Calculated properties

Within r2SCAN+rVV10, monoclinic Tl2Te2Se3 (space group C2/m) is found to have a ρλ along the worst axis of 278 ×10⁻¹⁶ Ω m². Within DFT-r2SCAN, orthorhombic ScHfAg6 (space group Pmm2) is found to have a ρλ along the worst axis of 21.0 ×10⁻¹⁶ Ω m². Within DFT-r2SCAN, orthorhombic YZn3 (space group Pnma) is found to have a ρλ along the worst axis of 25.3 ×10⁻¹⁶ Ω m². Ba2Rh4Sn3Bi (space group P-4m2) was studied in DFT-r2SCAN, where its ρλ along the worst axis equals 91.6 ×10⁻¹⁶ Ω m² and its spin polarization P of the electric current equals 9 %. Within DFT-r2SCAN, CaRhCuGe2 (space group I-4m2) is found to have a ρλ along the worst axis of 12.8 ×10⁻¹⁶ Ω m². Within DFT-r2SCAN, NbCoB3 (space group Cmcm) is found to have a ρλ along the worst axis of 23.4 ×10⁻¹⁶ Ω m². tetragonal Sr2InAl7 (space group P-4m2) was studied in DFT-r2SCAN, where its ρλ along the worst axis equals 86.1 ×10⁻¹⁶ Ω m². Within DFT-r2SCAN, MnFe2Zn6 (space group C2/m) is found to have a ρλ along the worst axis of 13.7 ×10⁻¹⁶ Ω m² and a spin polarization P of the electric current of 70 %. Within DFT-r2SCAN, tetragonal Sc2TiInC (space group P4/mmm) is found to have a ρλ along the worst axis of 27.3 ×10⁻¹⁶ Ω m². hexagonal Y6CuBi2 (space group P-62m) was studied in r2SCAN+rVV10, where its ρλ along the worst axis equals 64.1 ×10⁻¹⁶ Ω m² and its spin polarization P of the electric current equals 69 %. Within DFT-r2SCAN, hexagonal MgVB4 (space group P6/mmm) is found to have a ρλ along the worst axis of 33.1 ×10⁻¹⁶ Ω m². Ba2MgAu3As4 (space group P-4m2) was studied in DFT-r2SCAN, where its ρλ along the worst axis equals 341 ×10⁻¹⁶ Ω m².